First-principles data

LC-ωPBE-D3(BJ)/SMD//B3LYP-D4 gives H₃O⁺-assisted hydrolysis of Si(OH)₃–OSiH₃ (a cluster mimicking SiO₂) at the Si–O bond in water (1 further explicit water, etchant at 1 mol/L, associative path) (remark: this method missed its lab check; with so few waters the separated reactants lie too high, so the etchant seems too reactive) a Gibbs energy of the reactant complex relative to the separated reactants (25 °C) of 24.2 kJ/mol, a Gibbs energy of the intermediate relative to the separated reactants (adduct, 25 °C) of 77.6 kJ/mol and a Gibbs energy of the product complex relative to the separated reactants (25 °C) of 51.2 kJ/mol.

DLPNO-CCSD(T)/CBS//B3LYP-D4 plus ωB97M-V/SMD solvation predicts that the aqueous cleavage of the Ge-O bond of GeH2(SiH3)-OH (a cluster model of SiGe) by acid hydrolysis with H3O⁺ (3 further explicit waters, etchant at 1 mol/L, associative path) (remark: this method missed its lab check) has a Gibbs energy of the reactant complex relative to the separated reactants (25 °C) of 22.9 kJ/mol, a Gibbs energy of the first transition state relative to the separated reactants (Ge-O forms and H transfer, 25 °C) of 38.1 kJ/mol, a Gibbs energy of the intermediate relative to the separated reactants (adduct, 25 °C) of 23.8 kJ/mol and a Gibbs energy of the product complex relative to the separated reactants (25 °C) of 23.0 kJ/mol.

PBE0-D3(BJ)/SMD//B3LYP-D4 predicts that the aqueous oxidation of the Si-Si bond of Si(SiH3)(CH3)(OH)-SiH3 (a cluster model of silicon with carbon) by peracetic acid (stepwise oxidative pathway, 1 M etchant, 3 added explicit waters) (remark: this method missed its lab check) has a Gibbs energy of the reactant complex relative to the separated reactants (25 °C) of 18.2 kJ/mol, a Gibbs energy of the first transition state relative to the separated reactants (Si-O forms, 25 °C) of 100.7 kJ/mol, a Gibbs energy of the intermediate relative to the separated reactants (adduct, 25 °C) of 55.6 kJ/mol, a Gibbs energy of the second transition state relative to the separated reactants (Si-O forms, Si-Si breaks, O-O breaks and H transfer, 25 °C) of 77.1 kJ/mol and a Gibbs energy of the product complex relative to the separated reactants (25 °C) of -498.1 kJ/mol.

LC-ωPBE-D3(BJ)/SMD//B3LYP-D4 predicts that the cleavage of the Si–N bond by H₃PO₄ in water for the Si(CH₃)(NH₂)₂-NHSiH₃ cluster model of SiCN (3 additional explicit water molecules, 1 M etchant, associative mechanism) (remark: this method missed its lab check) has a Gibbs energy of the reactant complex relative to the separated reactants (25 °C) of -21.0 kJ/mol, a Gibbs energy of the first transition state relative to the separated reactants (Si-O forms, 25 °C) of 5.0 kJ/mol, a Gibbs energy of the first intermediate relative to the separated reactants (adduct, 25 °C) of -37.3 kJ/mol, a Gibbs energy of the second transition state relative to the separated reactants (2 H transfers, 25 °C) of -31.5 kJ/mol, a Gibbs energy of the second intermediate relative to the separated reactants (adduct, 25 °C) of -70.3 kJ/mol and a Gibbs energy of the third transition state relative to the separated reactants (2 H transfers, 25 °C) of -16.0 kJ/mol.

LC-ωPBE-D3(BJ)/SMD//B3LYP-D4 predicts that the aqueous cleavage of the Ti-N bond of Ti(OH)3-NHTi(OH)3 (a cluster model of the oxidised surface of a nitride of Ti) by acid hydrolysis with H3O⁺ (3 further explicit waters, etchant at 1 mol/L, hydrolysis) (remark: this method missed its lab check; includes the metal's uptake of water; the metal may hold too few waters; forms with a further bridge, which can be much lower, were left out) has a Gibbs energy of the reactant complex relative to the separated reactants (25 °C) of -30.9 kJ/mol, a Gibbs energy of the transition state relative to the separated reactants (Ti-N breaks, 25 °C) of -4.3 kJ/mol and a Gibbs energy of the product complex relative to the separated reactants (25 °C) of -82.5 kJ/mol.

ωB97M-V/SMD//B3LYP-D4 predicts that the aqueous cleavage of the Si-O bond of Si(CH3)3-OSiH3 (a cluster model of a low-k organosilicate) by acetic acid (3 additional explicit water molecules, 1 M etchant, associative mechanism) (remark: this method missed its lab check) has a Gibbs energy of the reactant complex relative to the separated reactants (25 °C) of 25.5 kJ/mol, a Gibbs energy of the first transition state relative to the separated reactants (Si-O forms, 25 °C) of 115.3 kJ/mol, a Gibbs energy of the intermediate relative to the separated reactants (adduct, 25 °C) of 111.4 kJ/mol and a Gibbs energy of the product complex relative to the separated reactants (25 °C) of 46.7 kJ/mol.

ωB97M-V/C-PCM//B3LYP-D4 predicts that the cleavage of the Si–O bond by H₃PO₄ in water for the Si(OH)F₂-OSiH₃ cluster model of SiO₂ (3 additional explicit water molecules, 1 M etchant, associative mechanism) (remark: this method missed its lab check) has a Gibbs energy of the reactant complex relative to the separated reactants (25 °C) of 11.3 kJ/mol, a Gibbs energy of the first transition state relative to the separated reactants (Si-O forms, 25 °C) of 33.6 kJ/mol, a Gibbs energy of the first intermediate relative to the separated reactants (adduct, 25 °C) of 31.9 kJ/mol, a Gibbs energy of the second intermediate relative to the separated reactants (adduct, 25 °C) of 51.8 kJ/mol, a Gibbs energy of the third transition state relative to the separated reactants (Si-O breaks, 25 °C) of 52.4 kJ/mol and a Gibbs energy of the product complex relative to the separated reactants (25 °C) of 54.3 kJ/mol.

LC-ωPBE-D3(BJ)/SMD//B3LYP-D4 gives the aqueous oxidation of the Si-H bond of SiH2(SiH3)-H (a cluster model of silicon) by HO2⁻ (3 further explicit waters, etchant at 1 mol/L, multistep oxidation) (remark: this method missed its lab check) a Gibbs energy of the reactant complex relative to the separated reactants (25 °C) of 29.2 kJ/mol, a Gibbs energy of the first transition state relative to the separated reactants (Si-O forms, 25 °C) of 34.4 kJ/mol, a Gibbs energy of the intermediate relative to the separated reactants (adduct, 25 °C) of 26.0 kJ/mol, a Gibbs energy of the second transition state relative to the separated reactants (H-O forms, Si-H breaks, O-O breaks and H transfer, 25 °C) of 106.0 kJ/mol and a Gibbs energy of the product complex relative to the separated reactants (25 °C) of -415.6 kJ/mol.

ωB97M-V/SMD//B3LYP-D4 predicts that the aqueous oxidation of the Ge-Si bond of GeH(GeH3)(SiH3)-SiH3 (a cluster model of SiGe) by H2O2 (3 further explicit waters, etchant at 1 mol/L, multistep oxidation) (remark: this method missed its lab check) has a Gibbs energy of the reactant complex relative to the separated reactants (25 °C) of 28.9 kJ/mol, a Gibbs energy of the intermediate relative to the separated reactants (with the bond broken and nothing in its place, 25 °C) of 98.2 kJ/mol, a Gibbs energy of the second transition state relative to the separated reactants (Ge-O forms and O-O breaks, 25 °C) of 129.3 kJ/mol and a Gibbs energy of the product complex relative to the separated reactants (25 °C) of -389.4 kJ/mol.

r2SCAN-D4/SMD//B3LYP-D4 gives the hydrolysis of the Si-Si bond in SiH₂F-SiH₃ (a cluster model of silicon) in aqueous solution (pure water, 3 explicit water molecules added, via the associative pathway) (remark: this method missed its lab check) a Gibbs energy of the reactant complex relative to the separated reactants (25 °C) of 16.4 kJ/mol, a Gibbs energy of the first intermediate relative to the separated reactants (adduct, 25 °C) of 55.9 kJ/mol, a Gibbs energy of the second intermediate relative to the separated reactants (with the bond broken and a new group on the center, 25 °C) of 66.2 kJ/mol, a Gibbs energy of the third transition state relative to the separated reactants (3 H transfers, 25 °C) of 64.3 kJ/mol and a Gibbs energy of the product complex relative to the separated reactants (25 °C) of -89.4 kJ/mol.

ωB97M-V/C-PCM//B3LYP-D4 predicts that the aqueous cleavage of the B-O bond of [B(OH)3-OSiH3]⁻ (a cluster model of borosilicate glass) by F⁻ (3 more waters included explicitly, 1 mol dm⁻³ etchant, proceeds dissociatively) (remark: this method missed its lab check; continuum solvation is poor at so high a charge) has a Gibbs energy of the reactant complex relative to the separated reactants (25 °C) of 23.0 kJ/mol, a Gibbs energy of the first transition state relative to the separated reactants (B-O breaks, 25 °C) of 54.3 kJ/mol, a Gibbs energy of the intermediate relative to the separated reactants (with the bond broken and nothing in its place, 25 °C) of 18.9 kJ/mol, a Gibbs energy of the second transition state relative to the separated reactants (B-F forms, 25 °C) of 54.6 kJ/mol and a Gibbs energy of the product complex relative to the separated reactants (25 °C) of 29.2 kJ/mol.

ωB97M-V/SMD//B3LYP-D4 predicts that the aqueous cleavage of the Si-H bond of Si(SiH3)3-H (a cluster model of silicon) by HF2⁻ (3 further explicit waters, etchant at 1 mol/L, associative path) (remark: this method missed its lab check) has a Gibbs energy of the reactant complex relative to the separated reactants (25 °C) of 27.9 kJ/mol, a Gibbs energy of the first transition state relative to the separated reactants (Si-F forms and 2 H transfers, 25 °C) of 70.8 kJ/mol, a Gibbs energy of the intermediate relative to the separated reactants (adduct, 25 °C) of 62.2 kJ/mol, a Gibbs energy of the second transition state relative to the separated reactants (Si-H breaks and H transfer, 25 °C) of 83.4 kJ/mol and a Gibbs energy of the product complex relative to the separated reactants (25 °C) of -33.2 kJ/mol.